Calculated properties

With r2SCAN, we obtain for orthorhombic Mg₂Hf₃Zn₂ [Cmmm, No. 65] a density of 8.40 g/cm³.

With r2SCAN, we obtain for orthorhombic NiMo₂Re₂S₈ [Imm2, No. 44] a nearest neighbours (Ni–S) of 2.25 Å, a nearest neighbours (Mo–S) of 2.32 Å and a nearest neighbours (Re–S) of 2.32 Å.

Calculations on cubic Ca₁₂AgZn₆ [Im3̄, No. 204] with r2SCAN yield a formation energy of -0.15 eV per atom.

Calculations on trigonal ZnIrF₆ [P3̄1c, No. 163] with r2SCAN yield a mean spins with what they induce (Ir) of 1 μB.

Calculations on tetragonal Ni₂Ir [I4/mmm, No. 139] with r2SCAN yield a unscreened plasma energy of free electrons of 6.78 eV, a least unscreened plasma energy over polarisations of 5.11 eV, a lowest plasmon of 23.02 eV, a plasmonic quality −ε1/ε2 at 633 nm of 0.64, a sunlight absorbed by an opaque piece of 26 % and a daylight through a 10 nm film of 16 %.

Calculations on triclinic LiC₅H₃O₄N₂·H₂O [P1, No. 1] with r2SCAN+rVV10 yield an elastic constant (C11) of 59.0 GPa, an elastic constant (C12) of 36.1 GPa, an elastic constant (C13) of 23.0 GPa, an elastic constant (C22) of 40.5 GPa, an elastic constant (C23) of 24.3 GPa and an elastic constant (C33) of 71.8 GPa.

With r2SCAN, we obtain for orthorhombic WCr [Imma, No. 74] a states at the Fermi level of 0.31 per eV per atom.

With r2SCAN, we obtain for orthorhombic CuNiSnS₄ [Imma, No. 74] a sizes of spin moments (with spin-orbit coupling, Ni) of 1.00 μB and a net spin moment (with spin-orbit coupling) of 1.00 μB per formula unit.

Calculations on orthorhombic Sc₃Zr₂Zn₃ [Immm, No. 71] with r2SCAN yield an absorption of a small sphere in water (400 to 700 nm) of 15 μm²/μm³ and an absorption of a small sphere in water (700 to 1350 nm) of 5.6 μm²/μm³.

Calculations on Ca2GaGe3 [Cm] with r2SCAN yield a permittivity at 633 nm (ε1) of 0.18 and a permittivity at 633 nm (ε2) of 22.

With r2SCAN+U+rVV10, we obtain for trigonal Ti₃PoCl₇ [P3m1, No. 156] a formation energy of -1.65 eV per atom.

With r2SCAN+rVV10, we obtain for ThI2Cl2 [C2/m] a quadrupole coupling size (Cl) of 8.82 MHz and a highest NQR line (Cl) of 4.50 MHz.

With HSE06, we obtain for monoclinic ZnNiTe₃O₈ [C2, No. 5] a calculated band gap of 4.50 eV.

With r2SCAN+rVV10 shifted to the HSE06 gap, we obtain for monoclinic Rb₃Nd₂BiSe₆ [C2/m, No. 12] (remark: 4f levels left out) an onset of direct absorption at 1 per μm of 3.38 eV, a calculated onset above band gap of 0.27 eV, an onset of direct absorption at 10 per μm of 3.48 eV, a direct absorption at 589 nm of 0.00 per μm and an efficiency of an ideal solar cell 0.5 μm thick by direct absorption of 1.6 %.

Calculations on hexagonal LaAlGe [P6₃/mmc, No. 194] with r2SCAN yield a wavelength (dip in reflectance) of 420 nm and a reflectance (dip in reflectance) of 41 %.

With r2SCAN, we obtain for tetragonal CeB₂C₂ [P4/mbm, No. 127] an interband ε2 (3 eV) of 6.8 and an interband ε2 (5 eV) of 5.6.

With r2SCAN+rVV10, we obtain for triclinic C₁₀H₁₅ClN₄OSZn [P1̄, No. 2] a hole mass (at 24° from a) of 3.5 m_e, a hole mass (at 24° from [111]) of 8.3 m_e and a hole mass (at 9° from c) of 31 m_e.

Calculations on tetragonal Ca₂MnPt₄Ge₃ [P4̄m2, No. 115] with r2SCAN yield a field gradient Vzz (Ca) of 0.94 ×10²¹ V/m², a field gradient's asymmetry (Ca) of 0.39, a quadrupole coupling size (Ca) of 0.932 MHz, a highest NQR line (Ca) of 0.197 MHz, a field gradient Vzz (Mn) of 1.52 ×10²¹ V/m² and a field gradient's asymmetry (Mn) of 0.00.

With r2SCAN, we obtain for hexagonal Ti₆VTe₂ [P6̄2m, No. 189] a mean interband ε2 from 800 to 2500 nm of 43.

With r2SCAN, we obtain for orthorhombic TaV₅Cr₆ [Cmmm, No. 65] a states at Fermi level with spin-orbit coupling of 0.90 per eV per atom and a cohesive energy with spin-orbit coupling of 4.25 eV/atom.

With HSE06, we obtain for MnSb2O6Se [C2/c] a calculated band gap of 3.21 eV.

With r2SCAN+rVV10, we obtain for hexagonal Cs₄Rb₂SbAs [P6̄m2, No. 187] a quadrupole coupling size (As) of 6.73 MHz and a highest NQR line (As) of 3.37 MHz.

Calculations on triclinic C₂₆H₁₆N₆ [P1̄, No. 2] with r2SCAN+rVV10 yield an electron mass (along a) of 2.1 m_e and an electron mass (at 15° from the normal to the ac plane) of 32 m_e.

With r2SCAN, we obtain for La5Y3S8 [R-3m] an absorption of a small sphere in water (400 to 700 nm) of 55 μm²/μm³ and an absorption of a small sphere in water (700 to 1350 nm) of 6.6 μm²/μm³.